Pt15ZnSn4 (P4/mmm) was studied in r2SCAN meta-GGA, where its ε2 at 0.5 eV excluding the intraband (Drude) term equals 25, its ε2 at 0.75 eV excluding the intraband (Drude) term equals 20, its ε2 at 1 eV excluding the intraband (Drude) term equals 26, its ε2 at 1.25 eV excluding the intraband (Drude) term equals 35, its ε2 at 1.5 eV excluding the intraband (Drude) term equals 39 and its ε2 at 2 eV excluding the intraband (Drude) term equals 41.

Within r2SCAN meta-GGA, ZrRhAu2 (P4/nmm) is found to have a resistivity–mean free path product along the worst axis of 12.7 ×10⁻¹⁶ Ω m².